First-principles data

Calculations on monoclinic Cu10InSn [C2/m] with hybrid DFT (HSE06) (remark: doubtful) yield an alloy formation enthalpy from the Cmmm parent compounds Cu5Sn and Cu5In of -1.490 meV/atom.